First-principles data

compound & space group & system & method & density of states within about 0.2 eV of the Fermi level [states/eV per atom] \\
\hline
ordered Ga$_{0.75}$Al$_{0.25}$P$_{0.5}$Sb$_{0.5}$ & R3m, no. 160 & in the Ga$_{3}$AlP$_{2}$As$_{2}$ lattice & SG4 & 0.097 \\